{"formula": "cubic K2PdH6", "sg": "Fm-3m", "xc": "DFT (LDA)", "remark": "without LO-TO splitting", "maximum zone-center phonon frequency (no LO-TO splitting) [cm^-1]": 1972}
{"formula": "Ti3WRu3Co", "sg": "P4mm", "xc": "BLYP", "electronic density of states near the Fermi level (within about 0.2 eV) [states/eV per atom]": 0.955}
{"formula": "hexagonal Ti4GaC2S", "sg": "P-6m2", "xc": "MACE-MPA-0 (machine-learned potential)", "G_Hill [GPa]": 110.2, "VRH Young's modulus [GPa]": 268.4, "elastic constant C11 [GPa]": 309.8, "elastic constant C12 [GPa]": 85.88, "elastic constant C13 [GPa]": 89.47, "elastic constant C33 [GPa]": 278.7}
{"formula": "rhombohedral RhAgF6", "sg": "R-3", "xc": "SevenNet-0 (machine-learned potential)", "remark": "doubtful: it relaxed to a cell whose proportions differ from the given one's by over 8%", "G_Hill [GPa]": 6.96, "VRH Young's modulus [GPa]": 17.83, "elastic constant C11 [GPa]": 20.00, "elastic constant C12 [GPa]": 5.29, "elastic constant C13 [GPa]": 13.02, "elastic constant C33 [GPa]": 27.18}